Calculated properties

1. Hg5Se2Te3(100) slab (space group I-4m2, No. 119), film 6.8 angstroms in thickness: DFT-PBEsol surface energy per unit area 0.2 J/m²
2. MgZr3N4(100) slab (space group I4/mmm, No. 139), film 11.3 angstroms in thickness: hybrid DFT (HSE06) (remark: doubtful: it includes the strain energy of another functional's geometry) surface energy per unit area 1.5 J/m²
3. HoCo2Si2 (space group I4/mmm), (100) surface, 3.8 Å film: PET-OMat-S (machine-learned potential) surface energy per unit area 1.9 J/m²
4. Mo5Pt4(110) slab (space group I4/mmm, No. 139), film 11.8 angstroms in thickness: PET-OMAD-S (machine-learned potential) surface energy per unit area 2.3 J/m²
5. MnCu2In (space group Fm-3m), (110) surface, 4.3 Å film: DFT-PBEsol surface energy per unit area 1.3 J/m²
6. MnCoGe(11-20) slab (space group P6_3/mmc, No. 194), film 8.0 angstroms in thickness: DFT-PBEsol surface energy per unit area 2.0 J/m²
7. Sc4Ru3Si (space group P4/mmm), (110) surface, 9.1 Å film: DFT (r2SCAN) surface energy per unit area 1.9 J/m²
8. SrPtH4(001) slab (space group Immm, No. 71), film 3.5 angstroms in thickness: WC (remark: doubtful: it includes the strain energy of another functional's geometry) surface energy per unit area 0.3 J/m²
9. MnFeAs(10-10) slab (space group P-62m, No. 189), film 5.4 angstroms in thickness: DFT-PBEsol surface energy per unit area 1.9 J/m²
10. RbK2NbO4(100) slab (space group I-42m, No. 121), film 11.8 angstroms in thickness: hybrid DFT (HSE06) (remark: doubtful: it includes the strain energy of another functional's geometry) surface energy per unit area 0.4 J/m²
11. Mg2Zn3Se2Te3(11-20) slab (space group R3m, No. 160), film 8.5 angstroms in thickness: DFT (r2SCAN) surface energy per unit area 0.3 J/m²
12. AgCuAl (space group P21/m), (010) surface, 11.0 Å film: SOGGA (remark: doubtful: it includes the strain energy of another functional's geometry) surface energy per unit area 1.3 J/m²